According to DFT-r2SCAN, a Ga atom (bonded to 5 O; 2.66 Å from the defect) at interstitial H (charge +1; as a hydroxyl; nearest metals Ga at 2.3 Å, Ga at 2.4 Å, Ga at 2.7 Å, Ga at 2.9 Å and Ga at 3.1 Å) in amorphous Ga-Zn oxide (Ga:Zn = 5:1) (remark: not checked against measurements; a learned potential made the glass; without the cell's charged background, about 0.2 eV higher per unit of positive charge; with the core hole its sign may differ) has an initial-state chemical shift of the Ga 1s binding energy from its mean in the defect-free film of 0.17 eV and a defect-induced initial-state shift in the Ga 1s binding energy of the same atom of 0.14 eV. At the DFT-r2SCAN level, a Ga atom (bonded to 4 O; 3.09 Å from the defect) at an O vacancy holding two H (charge 0; as two H on metals; the missing O was bonded to 1 In, 1 Ga and 1 Zn; nearest metals Ga at 1.8 Å, Zn at 1.9 Å, In at 2.2 Å, Ga at 3.2 Å and Ga at 3.5 Å) in amorphous In-Ga-Zn oxide (In:Ga:Zn = 3:2:1) (remark: not checked against measurements; a learned potential made the glass; with the core hole its sign may differ) shows an initial-state chemical shift of the Ga 1s binding energy from its mean in the defect-free film of 0.24 eV and a defect-induced initial-state shift in the Ga 1s binding energy of the same atom of 0.07 eV.